{"compound": "gaseous AlMe3(SMe2)", "system": "name: (dimethyl sulfide)trimethylaluminium", "method": "ωB97M-V//ωB97X-D3(BJ)", "C 2p character of the orbital vacated on vertical ionization [%]": 77, "Al 3p character of the orbital vacated on vertical ionization [%]": 9, "H 1s character of the orbital vacated on vertical ionization [%]": 6, "C 2s character of the orbital vacated on vertical ionization [%]": 6, "root-mean-square radius of the orbital emptied on vertical ionisation [Å]": 2.0}
{"compound": "NbI5(g) + 13/2 SiH2I2(g) → NbSi2(s) + 9/2 SiI4(g) + 13/2 H2(g)", "method": "rev-vdW-DF2", "remark": "this method missed its lab check, putting depositions too far uphill", "electronic contribution to the reaction energy [eV]": -2.06, "reaction free energy ΔG(T = 200 °C, pi = 1 bar for each gas) [eV]": -3.36, "reaction free energy ΔG(T = 300 °C, pi = 1 bar for each gas) [eV]": -3.58, "reaction free energy ΔG(T = 400 °C, pi = 1 bar for each gas) [eV]": -3.82}